Simulation summary

LiLa2US6 in P21/c, #14 by r²SCAN shifted to the HSE06 gap -> n at 589 nm along the indicatrix axis 24° from the crystallographic c axis 2.56, RI at 589 nm (vibration direction 57° from a) 2.59, RI at 589 nm (along b) 2.60
Ba3Fe2RhO9 in P-3m1 by r²SCAN+U shifted to the HSE06 gap -> ordinary refractive index at 589 nm 2.88, refractive index along the c axis at 589 nm 3.20